CuPdV₂S₄ [P-3m1, trigonal] | TM (remark: doubtful: it includes the strain energy of another functional's geometry) | formation energy -0.73 eV/atom
BiIn₃Sb₄O₁₂ [P1, triclinic] | r2SCAN | formation energy -1.45 eV/atom
HgBeSi₂P₄ [I-4, tetragonal] | LDA (remark: doubtful: it includes the strain energy of another functional's geometry) | formation energy -0.23 eV/atom
Pb₂SnTa₉ [C2/m, monoclinic] | PBEsol | formation energy 0.18 eV/atom
SrRhGa6 [P4/mmm] | PBEsol | formation energy -0.47 eV/atom
Ca3Cu2 [Immm] | r2SCAN | formation energy -0.03 eV/atom
Sn₂Si₅Ge [Pm, monoclinic] | PBEsol | formation energy 0.13 eV/atom
InHgPSe [R3m, rhombohedral] | RPA@r2SCAN | formation energy -0.28 eV/atom
AlY₃N [Pm-3m, cubic] | HSE06 | formation energy -1.04 eV/atom
HgCdSeTe [P3m1, trigonal] | PET-OMat-S (machine-learned potential) | formation energy -0.34 eV/atom
AlCsC₂S₆ [R-3, rhombohedral] | LDA (remark: doubtful: it includes the strain energy of another functional's geometry) | formation energy -0.35 eV/atom
Al4N3As [Pmm2] | SCAN (remark: doubtful: it includes the strain energy of another functional's geometry) | formation energy -1.14 eV/atom